DFT results

Rb$_{2}$CuVS$_{4}$ (Fddd, #70)
functional: r2SCAN+rVV10
shear modulus μ: 7 GPa
modulus of elasticity: 20 GPa

Ti$_{7}$MoN$_{8}$ (Fm-3m, #225), (1 0 0) facet
functional: r2SCAN meta-GGA
remark: on the Ti3MoN4 side of (100), O next to Mo, H to N
final-state energy for H$_{2}$O dissociation onto adjacent sites (r2SCAN): -0.62 eV

MgZrN$_{2}$ (P3m1, #156)
functional: r2SCAN meta-GGA
shear modulus μ: 73.8 GPa
modulus of elasticity: 194 GPa

V$_{5}$O$_{6}$ (C2/m, #12)
functional: HSE06 hybrid DFT
volume per atom: 10.1 Å³ per atom

RhAl$_{2}$ (Fm-3m, #225), (3 3 1) facet
functional: r2SCAN meta-GGA
surface energy per unit area: 1.48 J/m2

Pt$_{8}$Ge$_{5}$As$_{3}$Se$_{8}$ (P1, #1), (0 0 1) facet
functional: the study of adsorption in HSE06+D4 (starting from r2SCAN's structures)
H adsorption energy (HSE06+D4): -0.43 eV

Zn2PCl (P-3m1)
functional: HSE06 hybrid DFT
calculated band-gap energy: 0.20 eV

HgIn$_{2}$Ge$_{2}$Si$_{3}$As$_{4}$ (Cc, #9)
functional: r2SCAN meta-GGA
E$_{b}$ (hydrogenic donor): 1.7 meV
hydrogenic donor radius: 231.6 angstrom
static dielectric constant for point-charge screening: 18.2

RuAl3Ge2 (Pbcn)
functional: r2SCAN meta-GGA
volume per atom: 16.3 Å³ per atom

ordered Ba$_{0.25}$Sr$_{0.75}$Al$_{2}$ (Pmm2, #25)
functional: r2SCAN meta-GGA
volume per atom: 25.7 Å³ per atom

Li$_{4}$Ta$_{3}$Mo$_{4}$Re$_{3}$N$_{16}$ (Amm2, #38), (3 1 1) facet
functional: r2SCAN meta-GGA
remark: may be polar
surface energy per unit area: 2.28 J/m2

RbIn(CO$_{3}$)(OH)$_{2}$ (Cmcm, #63)
functional: r2SCAN+rVV10
formation enthalpy: -1.64 eV/atom

Bi$_{2}$Si$_{2}$O$_{7}$ (P-1, #2), no spin
functional: B3LYP
volume per atom: 14.3 Å³ per atom

SiC (Pnnm)
functional: a fit to the RPA's screening (on r2SCAN's bands)
inverse range of the dielectric screening: 1.42 Å⁻¹

LuHfTaN$_{4}$ (P2$_{1}$, #4), (0 0 1) facet
functional: r2SCAN meta-GGA
surface energy per unit area: 1.72 J/m2

EuZr6WO16 (P1)
functional: HSE06 hybrid DFT
calculated E$_{g}$^dir: 0.51 eV

CaRe9Ru50 (Pm)
functional: r2SCAN meta-GGA
bulk elastic modulus: 329 GPa

LiSrAs (Pnma, #62)
functional: r2SCAN meta-GGA
bulk elastic modulus: 42 GPa

Hf$_{15}$Ti$_{47}$TaSi (Pm, #6), compare: mixture
functional: DFT-LDA
V$_{LDA}$: 17.16 Å³ per atom
formation energy in the local density approximation: 0.015 eV/atom

pyrochlore lutetium pyrogermanate (Fd-3m, #227), $\mathrm{Cl_{i}}$ center
functional: the study of a defect (r2SCAN, against HSE06's band edges)
defect formation energy (DFE) with E$_{F}$ at the center of the band gap, under defect-favoring growth conditions: 8.43 eV
Cl_i formation energy (E$_{F}$ at midgap, elemental Cl reference): 7.23 eV

Mg$_{3}$Al$_{14}$O$_{24}$ (Cm, #8), $\mathrm{V_{Al}}^{×}$ center, Al-rich
functional: r2SCAN meta-GGA
defect formation enthalpy ΔH$_{f}$: 11.94 eV

RbGa$_{3}$O$_{5}$ (P2$_{1}$2$_{1}$2$_{1}$, #19)
functional: r2SCAN meta-GGA
shear modulus μ: 34 GPa
modulus of elasticity: 91 GPa

ZrNbSi (I4/mmm, #139)
functional: r2SCAN meta-GGA
volume per atom: 18.1 Å³ per atom

Gd2CrMo2O12 (Pba2)
functional: r2SCAN meta-GGA
volume per atom: 16.6 Å³ per atom

GaSiSe (P6$_{3}$mc, #186), (0001) facet
functional: r2SCAN+D4
surface energy per unit area: 0.12 J/m2

Cu$_{15}$O$_{8}$ (C2/m, #12)
functional: r2SCAN+U+rVV10
volume per atom: 12.9 Å³ per atom

Mn6In2B (Fm-3m)
functional: r2SCAN meta-GGA
largest atomic magnetic moment: 3.35 μB
saturation magnetisation μ_0M_s: 0.00 T
absolute spin polarisation at the Fermi level: 0.00 %
min(E$_{non}$-FM) − E$_{FM}$: -47 meV per magnetic atom

Hf$_{10}$SnO$_{21}$ (P-1, #2)
functional: HSE06 hybrid DFT
calculated E$_{g}$^dir: 3.39 eV

CaCdMn$_{11}$Al$_{7}$Si$_{11}$O$_{44}$(AsO$_{4}$) (P1, #1)
functional: r2SCAN+U
bulk elastic modulus: 170 GPa

Cu$_{2}$BeSiSe$_{2}$S$_{2}$ (Pc, #7)
functional: HSE06 hybrid DFT
formation enthalpy: -0.65 eV/atom

Gd$_{2}$V$_{2}$O$_{2}$Se$_{3}$ (C2/m, #12)
functional: r2SCAN meta-GGA
largest atomic magnetic moment: 6.83 μB
saturation magnetisation μ_0M_s: 0.00 T
min(E$_{non}$-FM) − E$_{FM}$: -66 meV per magnetic atom

Cs$_{15}$Ca$_{16}$CrI$_{16}$Br$_{32}$ (Cm, #8)
functional: r2SCAN0
volume per atom: 39.5 Å³ per atom